Computed values

Compound	Space group	Functional	Result
monoclinic Ba₂Co(BO₃)₂	#12	r2SCAN+U	mean Bader basin volume (Ba) 23.1 Å³; mean Bader basin volume (Co) 9.9 Å³; mean Bader basin volume (B) 1.6 Å³; mean Bader basin volume (O) 14.6 Å³
cubic ThRu₄As₁₂ (thorium ruthenium arsenide)	#204	DFT-r2SCAN	electrons per atom (filled shells, Th 6d) 2.5; electrons per atom (filled shells, Th 5f) 0.7; band centre from the valence band top (filled shells, Th 5f) -2.04 eV; electrons per atom (filled shells, Ru 4d) 7.4; band centre from the valence band top (filled shells, Ru 4d) -2.81 eV; electrons per atom (filled shells, As 4s) 1.6